DFT results

compound & case & functional & remark & Zn 2p core-level shift (CLS) from the mean Zn binding energy in the pristine film [eV] \\
\hline
amorphous In-Zn oxide (In:Zn = 1:2) & Zn atom (neighbours O at 1.92, 1.94, 1.98 and 2.00 Å; nearest metal Zn at 2.88 Å; 2.71 Å from the defect) at interstitial H (charge +1; as a hydroxyl; nearest metals Zn at 2.3 Å, Zn at 2.5 Å, Zn at 2.5 Å, In at 2.6 Å and Zn at 2.7 Å) & HSE06 ΔSCF on r2SCAN geometries & not checked against measurements; a learned potential made the glass; without the cell's charged background, about 0.2 eV higher per unit of positive charge & 0.07 \\